{"formula": "B5IMg8N10", "sg": "Imma", "xc": "r²SCAN", "single-axis rms displacement u_rms (Mg, 0 K) [Å]": 0.054, "single-axis rms displacement u_rms (B, 0 K) [Å]": 0.060, "single-axis rms displacement u_rms (N, 0 K) [Å]": 0.058, "single-axis rms displacement u_rms (I, 0 K) [Å]": 0.049}
{"formula": "ErRhSn", "sg": "P-62m", "xc": "r²SCAN", "single-axis rms displacement u_rms (Er, 0 K) [Å]": 0.034, "single-axis rms displacement u_rms (Rh, 0 K) [Å]": 0.039, "single-axis rms displacement u_rms (Sn, 0 K) [Å]": 0.036}
{"formula": "O2V", "sg": "I4/m", "xc": "r2SCAN+U", "single-axis rms displacement u_rms (V, 0 K) [Å]": 0.039, "single-axis rms displacement u_rms (O, 0 K) [Å]": 0.053}
{"formula": "AlCo8", "sg": "I4/mmm", "xc": "r²SCAN", "single-axis rms displacement u_rms (Co, 0 K) [Å]": 0.039, "single-axis rms displacement u_rms (Al, 0 K) [Å]": 0.048}
{"formula": "AlCaF5", "sg": "P2_1/c", "xc": "r²SCAN", "single-axis rms displacement u_rms (Ca, 0 K) [Å]": 0.047, "single-axis rms displacement u_rms (Al, 0 K) [Å]": 0.045, "single-axis rms displacement u_rms (F, 0 K) [Å]": 0.065}
{"formula": "K3O8P2Tb", "sg": "P2_1/m", "xc": "r²SCAN", "single-axis rms displacement u_rms (K, 0 K) [Å]": 0.058, "single-axis rms displacement u_rms (Tb, 0 K) [Å]": 0.032, "single-axis rms displacement u_rms (P, 0 K) [Å]": 0.041, "single-axis rms displacement u_rms (O, 0 K) [Å]": 0.062}
{"formula": "C2CoLa", "sg": "Cc", "xc": "r²SCAN", "single-axis rms displacement u_rms (La, 0 K) [Å]": 0.033, "single-axis rms displacement u_rms (Co, 0 K) [Å]": 0.039, "single-axis rms displacement u_rms (C, 0 K) [Å]": 0.055}
{"formula": "BaCoO8P2", "sg": "R-3", "xc": "r2SCAN+U", "single-axis rms displacement u_rms (Ba, 0 K) [Å]": 0.041, "single-axis rms displacement u_rms (Co, 0 K) [Å]": 0.034, "single-axis rms displacement u_rms (P, 0 K) [Å]": 0.039, "single-axis rms displacement u_rms (O, 0 K) [Å]": 0.056}
{"formula": "Nd2RhSi3", "sg": "P6/mmm", "xc": "r²SCAN", "single-axis rms displacement u_rms (Nd, 0 K) [Å]": 0.035, "single-axis rms displacement u_rms (Rh, 0 K) [Å]": 0.037, "single-axis rms displacement u_rms (Si, 0 K) [Å]": 0.049}
{"formula": "anti-CdI2-type OTi2", "xc": "r²SCAN", "single-axis rms displacement u_rms (Ti, 0 K) [Å]": 0.039, "single-axis rms displacement u_rms (O, 0 K) [Å]": 0.052}
{"formula": "RhSi", "sg": "P2_1/c", "xc": "r²SCAN", "single-axis rms displacement u_rms (Rh, 0 K) [Å]": 0.032, "single-axis rms displacement u_rms (Si, 0 K) [Å]": 0.047}
{"formula": "CaSe2", "sg": "I4/mcm", "xc": "r²SCAN", "single-axis rms displacement u_rms (Ca, 0 K) [Å]": 0.054, "single-axis rms displacement u_rms (Se, 0 K) [Å]": 0.045}
{"formula": "BrGa3Na4O12Si3", "sg": "P-43n", "xc": "r²SCAN", "single-axis rms displacement u_rms (Na, 0 K) [Å]": 0.068, "single-axis rms displacement u_rms (Ga, 0 K) [Å]": 0.039, "single-axis rms displacement u_rms (Si, 0 K) [Å]": 0.043, "single-axis rms displacement u_rms (O, 0 K) [Å]": 0.061, "single-axis rms displacement u_rms (Br, 0 K) [Å]": 0.058}
{"formula": "BaSe4Y2", "sg": "Pnma", "xc": "r2SCAN+rVV10", "single-axis rms displacement u_rms (Ba, 0 K) [Å]": 0.039, "single-axis rms displacement u_rms (Y, 0 K) [Å]": 0.041, "single-axis rms displacement u_rms (Se, 0 K) [Å]": 0.043}
{"formula": "Pd7Se2", "sg": "P2_1/c", "xc": "r²SCAN", "single-axis rms displacement u_rms (Pd, 0 K) [Å]": 0.042, "single-axis rms displacement u_rms (Se, 0 K) [Å]": 0.042}
{"formula": "YMg2Cr3S8", "sg": "R-3m", "xc": "r²SCAN", "single-axis rms displacement u_rms (Y, 0 K) [Å]": 0.042, "single-axis rms displacement u_rms (Mg, 0 K) [Å]": 0.057, "single-axis rms displacement u_rms (Cr, 0 K) [Å]": 0.042, "single-axis rms displacement u_rms (S, 0 K) [Å]": 0.050}